At the LAK ΔSCF on r²SCAN geometries level, an O atom (bonded to 3 Zr at 2.07 to 2.23 Å; 0.6 Å from the defect's centre; 4.5 Å into the amorphous ZrO2 from the electrode's outer plane) at an O vacancy (3.9 Å into the amorphous ZrO2 from the electrode's outer plane) in a stack of amorphous ZrO2 sandwiched between TiN(001) electrodes with 5.2 additional O atoms/nm² (remark: atoms' shifts narrowly missed their lab check; one small model of the interface; includes a wider rearrangement of the stack; atoms move off their sites; the defect has rebonded away from its first site; the shift's zero is unsure by a few tenths of an eV) shows an O 1s binding energy shift with respect to the average in defect-free amorphous ZrO2 at 3–5.5 Å from the metal of 0.39 eV. According to r²SCAN+rVV10, cubic rocksalt (B1) ZnO with lithium and scandium substituting 4.17% and 4.17% of the cations, respectively (0 GPa, Zn44Li2Sc2O48 quasirandom supercell, single configuration) has an average QTAIM atomic charge of Zn of 1.33 e, an average QTAIM atomic charge of Sc of 2.07 e, an average QTAIM atomic charge of Li of 0.90 e and an average QTAIM atomic charge of O of -1.35 e.